DFT results

We ran r2SCAN, for the best-conducting or the mean polarisation on tetragonal gold dioxide (AuO₂) (P4₂/mnm, no. 136) and found that its lowest plasmon energy for the most conductive or the average polarisation is 8.39 eV.

When hexagonal SrZn₂ (P6₃/mmc, no. 194) is calculated with r2SCAN, for the best-conducting or the mean polarisation, the lowest plasmon energy for the most conductive or the average polarisation is 10.88 eV.